At the r2SCAN+rVV10 level, polar orthorhombic (Pca21) Hf0.5Zr0.5O2 with Sc on 6.25% of the cation sites and compensating vacancies on 1.56% of the O sites ((111) film at -1% biaxial strain, one quasi-random Hf15Zr15Sc2O63 cell, uniform polarization reversal through the tetragonal structure) shows a mean anion displacement relative to the cations of 0.556 Å and an average effective charge carried by an anion during switching of -1.96 e. According to PBE0-D3(BJ), gaseous IrCp(CO)(PEt3) has a shortest center-to-ligand Ir-C distance of 1.810 Å, a max. Ir-C bond length (central atom to ligand) of 2.288 Å, a coordination bond length Ir-P, central atom to ligand of 2.226 Å, an intrinsic atomic orbital charge on the central Ir of 0.39 e and a q$_{Bader}$(Ir), central atom of 0.23 e. At the RPBE on rescaled rev-vdW-DF2 geometries level, Rh substituting for one Al atom at a depth of 4.2 Å in Al/Ni-terminated NiAl(110) (remark: the same calculation in rev-vdW-DF2 missed its lab check on pure metals) shows a substitutional energy of Rh at the Al site (μ_Rh and μ_Al from the pure solids) of 1.05 eV. According to DFT (LDA), Ga/Ta co-substituted ZrO$_2$ (monoclinic, P21/c) with cation fractions of 6.25% and 6.25%, respectively (stress-free, one quasi-random Zr28Ga2Ta2O64 cell) has an ε$_r$^S (static, mean) of 20.1, a lowest principal static dielectric constant at constant strain of 16.5, an ε$_2$^S (static, ε$_1$^S ≤ ε$_2$^S ≤ ε$_3$^S, principal values) of 21.0 and a largest principal static dielectric constant at fixed strain of 22.7. At the ωB97M-V//ωB97X-D3(BJ) level, SbFBr$_2$⁺ → Br⁺ + SbFBr in the gas phase (remark: not checked against measurements) shows a ΔE of dissociation at 0 K of 4.39 eV. According to DFT-r2SCAN, an O atom (bonded to 2 Ga and 1 Zn; 2.87 Å from the defect) at an O vacancy holding one H (charge +1; as H on metal; the missing O was bonded to 3 Ga; nearest metals Ga at 1.9 Å, Ga at 2.3 Å, Ga at 2.3 Å, Zn at 2.5 Å and Ga at 3.4 Å) in In-Ga-Zn oxide (amorphous, 1:2:1 metal atomic ratio) (remark: not checked against measurements; a learned potential made the glass; without the cell's charged background, about 0.2 eV higher per unit of positive charge; with the core hole its sign may differ) has an initial-state contribution to the O 1s binding energy shift from the average over O atoms in the defect-free film of -0.09 eV and an O 1s binding energy shift in the initial-state approximation, relative to the same atom without the defect of 0.13 eV. According to ωB97M-V/SMD//B3LYP-D4, the aqueous cleavage of the Si-O bond of SiF2-O in the ring SiF2O(SiH2O)3 (a cluster model of SiO2) by OH⁻ (3 further explicit waters, etchant at 1 mol/L, associative path) (remark: this method missed its lab check) has a gas-phase electronic contribution to the activation free energy at 25 °C of 57.3 kJ/mol, an implicit-solvent correction to the activation free energy at 25 °C of 16.0 kJ/mol, a ZPE correction to the activation free energy at 25 °C of -5.9 kJ/mol, a thermal correction to ΔH‡ at 25 °C (ZPE not included) of -1.3 kJ/mol and an entropic component of the activation free energy (−TΔS, 25 °C) of 0.2 kJ/mol. According to ωB97M-V/SMD//B3LYP-D4 with no outer waters, aqueous [NbO(C2H6O7P2)(OH)(H2O)2] (distorted octahedral, singlet, ligand bound by 2 phosphoryl O, protonated at alcohol O and phosphoryl O ×2; ligand, in any protonation state: 1-hydroxyethane-1,1-diphosphonate) has a lowest Wiberg bond order from Nb to the ligand's phosphoryl O of 0.49, a highest Wiberg bond order from Nb to the ligand's phosphoryl O of 0.63, a Wiberg bond order between Nb and the oxo ligand of 1.89, a WBI(Nb–OH) of 0.95, a lowest Nb–O(H2O) WBI of 0.19 and a highest WBI among the Nb–H2O bonds of 0.34. According to HSE06 on r2SCAN geometries, a Ga atom (neighbours O at 1.79, 1.85 and 1.86 Å; nearest metal In at 2.93 Å; 1.66 Å from the defect) with the most spin in its sphere at an O vacancy (charge +1; the missing O was bonded to 2 In and 1 Ga; nearest metals Ga at 1.7 Å, In at 1.9 Å, In at 2.7 Å, Ga at 3.1 Å and Ga at 3.3 Å) in a-InGaO (In:Ga = 1:1) (remark: a learned potential made the glass; this form is never the stable one in HSE06) has a site-projected s spin magnetisation (PAW sphere) of 0.063 electrons, a p-projected spin density integrated over the atomic PAW sphere of 0.092 electrons and a d component of the site-projected spin magnetisation (PAW sphere) of 0.013 electrons. At the r2SCAN+rVV10 level, HfO$_2$, polar orthorhombic phase (Pca21) ((101) film at +3% biaxial strain, single domain, axis 1 the long one and 3 along the polarization as counted from fluorite) (remark: functionals disagree widely) shows a clamped-ion e33 of 0.58 C/m² and an e33 (internal-strain contribution) of -2.65 C/m². According to harmonic transition-state theory on rev-vdW-DF2, the reaction NO* → N* + O* on Al/Co-terminated CoAl(110) (remark: this method missed its lab check on barriers) has a log10(k$_f$/s⁻¹) at 200 °C of 9.3, a log10(k$_f$/s⁻¹) at 300 °C of 9.9, a log10(k$_f$/s⁻¹) at 400 °C of 10.3 and a 300 °C reverse rate constant per site at unit coverages, log10(k/s⁻¹) of -8.9. At the rev-vdW-DF2 level, the transfer of CH$_3$NC(CH$_3$)NCH$_2$ from adsorbed Ni(CH$_3$NC(CH$_3$)NCH$_2$)(Me-amd) onto the Ni/Si-terminated NiSi(111) surface to leave adsorbed Ni(Me-amd) (Me-amd: N,N'-dimethylacetamidinate) (remark: this method missed its lab check; the barrier may be far too high, as the path may not begin at the reactant's lowest pose) shows an E$_{TS}$ − E$_{IS}$, with the adsorbed reactant as initial state of 1.06 eV. At the PBE0-D3(BJ)//ωB97X-D3(BJ) level, the gas-phase dissociative ionization e⁻ + SiH2(PMe3) → SiH(PMe3) + H⁺ + 2 e⁻ (remark: not checked against measurements) shows a thermochemical threshold E$_{th}$(0 K) of 16.73 eV. At the r2SCAN+rVV10 level, a parallel-plate capacitor of wurtzite-type ZnO(0001) with both Al(111) plates grounded (8 cation planes thick, fcc Al strained to fit the film, single domain) (remark: not checked against measurements; an electrode reconstructed; an interface reacted; carriers spilled into the film in r2SCAN+rVV10, so barriers and fields reflect a pinned band edge, not the interface) shows a P$_⊥$ (E = 0, mid-film structure, vs. layered hexagonal) of 85.5 μC cm⁻². At the DFT-r2SCAN level, interstitial hydrogen near the SiO$_2$/Si(111) heterointerface (0.1 Å into the amorphous SiO2 from interface 2, bonded to 2 Si at charge +1, bonded to 1 Si at charge -1) (remark: one site in one model; shallow levels aren't counted) shows a charge state of lowest formation energy with E$_F$ at the silicon valence band edge of 1 e and a most stable charge state for a Fermi level at the Si conduction-band edge of -1 e. According to r2SCAN+rVV10, a surface O atom (bonded to 3 Mo, and to Mo of the adsorbate; 0.1 Å above the adsorbate-free surface's top heavy atom; one of 2 alike) beside reacted MoCl5 (split into Cl4Mo (on Mo and O) and Cl (on Mo)) on Mo(110) slab with a p(2×1) array of O adatoms in threefold-coordinated hollows (½ monolayer) (coverage 0.89 per nm²) (remark: other products may be lower) has a distance from O to its nearest bonded Mo neighbour of 2.05 Å, a maximum O–Mo bond length of 2.15 Å and an O–Mo bond length to the adsorbate of 2.14 Å.